First-principles data

Formula & Space group & Case & Method & Remark & Result \\
\hline
exchange reaction Al(CH$_{3}$)$_{2}$Cl(g) + SiH(CH$_{3}$)$_{3}$(g) → AlH(CH$_{3}$)Cl(g) + Si(CH$_{3}$)$_{4}$(g) & - & - & transition-state theory with Eckart tunneling on ωB97M-V//ωB97X-D3(BJ) & not checked against measurements & log10 per-collision reaction probability (HPL, 100 °C) -19.8; log10 per-collision reaction probability (HPL, 200 °C) -16.9; log10 per-collision reaction probability (HPL, 300 °C) -15.0; log10 per-collision reaction probability (HPL, 400 °C) -13.7 \\
m-HfO$_{2}$ & - & Zr–N defect pair (Zr$_\text{Hf}$–N$_\text{i}$), charge 0, spin 1/2, about C1 symmetry, nucleus: O with 1 Zr at 2.05 Å and 2 Hf at 2.06 to 2.10 Å, 3.67 Å from the atom with the most spin & DD-PBE0 on HSE06 geometries & this charge is never the stable one & isotropic ¹⁷O HFCC -2.43 MHz; axial component of the ¹⁷O hyperfine tensor, (A∥ − A$_{iso}$)/2 -1.62 MHz; ¹⁷O quadrupole coupling constant -0.92 MHz; local spin population from Voronoi analysis 0.009 electrons \\
hydroxylated m-ZrO$_{2}$($\bar{1}$11) slab with 4.5 bridge-bonded OH per nm² of surface & - & N atom (bonded to 2 H and N, and to Zr of the surface) of intact adsorbed N2H4, coverage 0.75 per nm² & HSE06 ΔSCF on r2SCAN+rVV10 geometries & its lab check passed, but had no case like this & N 1s BE (vs. E$_{vac}$ of the adsorbate-free surface, one-point calibration to experiment) 405.56 eV \\
initially bare Si(100), with buckled dimers (p(2×2)), after adsorbing 6.8 HBr per nm² & - & 1.18 nm² cell & r2SCAN+rVV10 & a rebuilt layer, which a real surface needn't reach & back bonds broken per computational cell 6 \\
amorphous InGaZnO4 (cooled at 3 K/ps) & - & Zn atom (with a share of the trapped electrons; neighbours O at 1.96, 2.21 and 2.31 Å; nearest metal Zn at 2.53 Å; 1.57 Å from the defect) at an O vacancy with one H 3.4 Å away (charge -1; as H on metal; the missing O was bonded to 2 Ga and 2 Zn; the metals nearest to the vacant site are Zn at 1.3 Å, Zn at 1.6 Å, Ga at 2.3 Å, In at 2.8 Å and Ga at 3.2 Å) & HSE06 on r2SCAN geometries & such values missed their lab check; a learned potential made the glass; it may ionize in a larger cell; metals trap two of the electrons, and in HSE06 such forms are almost never as stable as charge +1 & ⁶⁷Zn NQCC (C_Q) -30.8 MHz; EFG tensor asymmetry 0.19 \\
La-substituted polar orthorhombic HfO$_{2}$ with La on 6.25% of cation sites and 1.56% of the O sites vacant to compensate it & - & (111) film at +3% biaxial strain, one quasi-random Hf30La2O63 cell, single domain, axis 1 the long one and 3 along the polarization as counted from fluorite & DFT (LDA) & not checked against measurements & e$_{33}$ -2.02 C/m²; e$_{31}$ -3.42 C/m²; e$_{32}$ -2.54 C/m²; e$_{15}$ -0.51 C/m²; e$_{24}$ 0.72 C/m² \\
cubic Y2O3 & Ia-3 & Al on Y's site, on the Y site with 6 O neighbours at a mean 2.28 Å, net spin 2 μB at charge +2 and 1 μB at charge +1 & HISS & such values missed their lab check & reorganization energy in charge state +2, from the optimized geometry of charge state +1 1.33 eV; Huang–Rhys factor on the q = +2 potential energy surface, starting from the q = +1 structure 34; effective phonon energy at charge +2, +2/+1 configuration coordinate 34 meV; reorganization energy in charge state +1, from the optimized geometry of charge state +2 1.42 eV; Huang–Rhys factor on the q = +1 potential energy surface, starting from the q = +2 structure 35; effective phonon energy at charge +1, +2/+1 configuration coordinate 37 meV \\
an O vacancy near the interface of amorphous HfO2 on monolayer WSe2 & - & 5.2 Å into the amorphous HfO2 from interface 1, at a site bonded to 4 Hf & TASK & one site in one model; a metastable level in HSE06; the same calculation in HSE06 missed its lab check & defect level (+1/0) above the valence band edge of monolayer WSe$_{2}$ 1.40 eV \\
individual Si atom on an uncovered GaAs(110) substrate & - & - & r2SCAN+rVV10 & this method missed its lab check on barriers; the adatom is metastable, as it's lower once it enters or rearranges the surface & E$_{d}$ (hopping, easiest direction) 0.540 eV; E$_{d}$ (hopping, second easiest direction) 1.046 eV \\
clean Ir(111) & - & ordered monolayer of the phosphonic acid C10H6F17O3P (R-PO(OH)2 → RPO3H* + ½ H2, R = 1H,1H,2H,2H-perfluorodecyl), 2.24 molecules per nm², 1 per cell & rev-vdW-DF2 & not checked against measurements & work function of the bare surface 5.79 eV \\
O dangling bond (backed by one Si) with added H near the interface of amorphous SiO2 on monolayer MoS2 & - & 0.7 Å into the amorphous SiO2 from interface 2 & r2SCAN+rVV10 & one site in one model; includes a wider rearrangement of the stack; the defect moves or rebonds away from this site; a lower structure may be missing; the same calculation in HSE06 missed its lab check & binding energy (positive if bound) relative to interstitial H 5.1 Å into the amorphous SiO2 (Fermi level at the VBM of monolayer MoS2) 2.15 eV \\
clean W(110) & - & surface W atom (bonded to 10 W, and to Cl of the adsorbate; level with the adsorbate-free surface's top heavy atom; one of 7 alike) beside reacted NbCl5 (split into Cl2Nb (on W) and 3 × Cl (on W)), coverage 0.88 per nm² & r2SCAN ΔSCF on r2SCAN+rVV10 geometries & its lab check passed, but had no case like this; other products may be lower & binding energy of the W 4f7/2 photoemission line (zero at the Fermi level, calibrated using one measured line) 31.26 eV; W 4f7/2 BE shift from the substrate signal -0.13 eV; initial-state contribution to the substrate-referenced tungsten 4f7/2 binding-energy shift 0.02 eV; final-state term of ΔE$_{B}$(W 4f7/2) relative to the substrate peak -0.15 eV \\
ferroelectric LiNbO3 & R3c & Se on O's site & DD-RSH-CAM & this charge state isn't settled & Se–Li nearest-neighbour bond length for charge -1 2.27 Å; Se displacement from the ideal lattice site, charge state -1 0.50 Å \\
the gas-phase silylation WO2Cl2 + Si2Cl6 → WO2(SiCl3)Cl + SiCl4 & - & - & r2SCAN-D4//ωB97X-D3(BJ) & not checked against measurements & 298 K reaction enthalpy 40.9 kJ/mol \\
bixbyite In2O3 & Ia-3 & Hf on In's site next to interstitial F, charge +1, spin 1/2, on the In site with 6 O at a mean 2.19 Å, about C1 symmetry & DD-PBE0 on HSE06 geometries & a lower, rearranged state exists & combined contribution of all fluorine atoms to the net spin magnetisation 0.07 electrons; combined contribution of all hafnium atoms to the net spin magnetisation -0.01 electrons; combined contribution of all indium atoms to the net spin magnetisation -0.01 electrons; combined contribution of all oxygen atoms to the net spin magnetisation 0.95 electrons \\
substitutional B on the Ru site in amorphous Ru$_{50}$Ti$_{50}$ & - & mean over sites & PBEsol on r2SCAN geometries & the same calculation in r2SCAN missed its lab check; a learned potential made the glass; only 1 site gave a value; sites were chosen for an easy hop of the host's atom & difference in vacancy-mediated diffusion activation energy from Ru self-diffusion, taken as barrier difference less vacancy binding energy 0.22 eV \\